Crystal; Space group; Case; Theory; Computed min. direct gap [eV]
GeSiN2O; #8; -2.25% equibiaxial strain in (100); hybrid DFT (HSE06); 5.997
La3Si2N3O4; I-4m2; on the lattice of La3Ti2N3O4; DFT (PBE); 1.558
HfSn3O8; #115; -; vdW-DF-cx; 0.993
SrAl2ZrO6; #44; -; HSE06@PBE; 5.467